At the r2SCAN meta-GGA level, the 121Sb Mössbauer effect in Mn3Pt12Sb [P4/mmm, No. 123] shows an isomeric shift of Sb referred to InSb of 0.24 mm/s, a signed quadrupole coupling constant (QCC) of Sb of -2.04 mm/s, an electric field gradient V_zz at Sb of 4.66 ×10²¹ V/m² and a quadrupole asymmetry parameter for antimony of 0.00.